Simulation summary

compound; case; functional; remark; energy of the heaped or upright form less the flat-lying form [eV]
In_3 on single-layer WSe2; without surface reaction; rev-vdW-DF2; the same calculation in r2SCAN+rVV10 missed its lab check; 0.33